Calculated properties

compound  symmetry  system  functional  remark  result
GaInO4Zn  R3m, No. 160  Ca incorporated on the In sublattice, ordered model, charge -1, no free-carrier scattering, 1e20 defects/cm³  PBEsol (partly with r²SCAN force constants) + T-matrix and Boltzmann transport  the same calculation in r2SCAN missed its lab check on dopants that give free carriers; the defect's scattering is probably a little low; the real, disordered material conducts heat much less well  average phonon-defect scattering rate at 1.5 THz due to force-constant changes only 0.51 ns⁻¹; average phonon-defect scattering rate at 2 THz due to force-constant changes only 37 ns⁻¹; average phonon-defect scattering rate at 3 THz due to force-constant changes only 17 ns⁻¹
bixbyite In2O3  Ia-3  Gd on In's site, C2-symmetric In site, neutral, 1e20 defects/cm³  PBEsol (partly with r²SCAN force constants) + T-matrix and Boltzmann transport  the same calculation in r2SCAN missed its lab check  average phonon-defect scattering rate at 0.5 THz due to force-constant changes only 0.0045 ns⁻¹; average phonon-defect scattering rate at 1 THz due to force-constant changes only 0.072 ns⁻¹; average phonon-defect scattering rate at 1.5 THz due to force-constant changes only 0.40 ns⁻¹; average phonon-defect scattering rate at 2 THz due to force-constant changes only 1.8 ns⁻¹; average phonon-defect scattering rate at 3 THz due to force-constant changes only 11 ns⁻¹; average phonon-defect scattering rate at 4 THz due to force-constant changes only 8.1 ns⁻¹